Calculated properties

crystal & symmetry & system & method & calculated E$_{g}$ [eV] \\
\hline
(100) K$_{4}$H$_{3}$F surface & I4/mmm, tetragonal & 5.5 Å film & DFT-r2SCAN & 3.59 \\
NbSn$_{2}$S$_{4}$Se$_{2}$ & C2/m, monoclinic & - & rVV10 & 0.00 \\
(11$\bar{2}$0) La$_{2}$IrAg surface & R$\bar{3}$m, rhombohedral & 8.4 Å film & SG4 & 0.00 \\
(100) Ni$_{2}$AuIn$_{2}$ surface & P4/mbm, tetragonal & 10.3 Å film & DFT-HSE06 & 0.00 \\
(110) Cs$_{2}$KRhCl$_{6}$ surface & Fm$\bar{3}$m, cubic & 11.2 Å film & DFT-HSE06 & 3.05 \\
ZrTiSnS6 & P1 & - & DFT (LDA) & 0.34 \\
La$_{5}$Pb$_{2}$O$_{12}$ & C2/m, monoclinic & - & DFT-HSE06 & 0.00 \\
Na$_{2}$LiRhH$_{6}$ & Fm$\bar{3}$m, cubic & - & DFT-HSE06 & 4.37 \\
CaZnPb & - & film, in (10$\bar{1}$0) orientation,, about 12 Å thick, with In for the outermost Zn & DFT-HSE06 & 0.00 \\
(010) Ti$_{2}$Ta$_{2}$Zn surface & Fmmm, orthorhombic & 8.7 Å film & HISS & 0.00 \\
(11$\bar{2}$0) NiAuSnSb surface & P3m1, trigonal & 8.2 Å film & optB86b-vdW & 0.00 \\
ordered Hf0.5Ti0.5Ga2Al3 & I-42m, No. 121 & - & optPBE-vdW & 0.00 \\